First-principles data

LiCdInSe3 in Cm, (010) surface, 8.4 Å film / PBEsol / ionisation energy 5.9 eV